r2SCAN meta-GGA gives B on C's site next to interstitial O in 4H-SiC (P63mc) (4H polytype, charge -1, Cs symmetry, local vibrational mode: the 2nd highest of 2) (remark: may lie within the host's longitudinal optical band) a mode kinetic energy fraction on the defect B of 0.49, a mode kinetic energy fraction on the defect O of 0.13, a fractional contribution to the mode kinetic energy from a Si neighbour 1.58 Å away from the O of the defect of 0.12, a fractional contribution to the mode kinetic energy from a Si neighbour 1.89 Å away from the B of the defect of 0.06 and an angle of the mode eigenvector to the crystallographic c axis at the defect's boron atom of 1 °.
DFT (PBEsol) predicts that interstitial La in β-Si3N4 (P63/m) (in the lowest form on its migration path) (remark: not checked against measurements) has a V_rel (q = +3, E_F = VBM) of 8.4 Å^3 and a V_rel (q = +3, E_F = CBM) of 14.7 Å^3.